Calculated properties

formula	system	method	remark	result
Ge(100)-(2×1), with one H on each dimer atom	Cl atom (in ClFH; bonded to H and F) of reacted ClF3 (split into ClF (on H) and 2 × F (on Ge)), coverage 0.78 per nm²	r²SCAN ΔSCF on r²SCAN+rVV10 geometries	not checked against measurements; other products may be lower	initial-state part of the Cl 2p3/2 shift (relative to Cl bonded to 3 F in gaseous ClF3) -5.52 eV
NH-terminated TiN(111) (1 ML of NH on the sites of the next N layer)	Cl atom (in ClF, which has no bond to the surface; bonded to F; accepting 2 H bonds from N) of reacted ClF3 (split into ClF2 (on Ti) and F (on Ti)), coverage 1.08 per nm²	r²SCAN ΔSCF on r²SCAN+rVV10 geometries	not checked against measurements; an idealized termination; other products may be lower	initial-state part of the Cl 2p3/2 shift (relative to Cl bonded to 3 F in gaseous ClF3, after adding the adsorbate-free surface's work function) -6.47 eV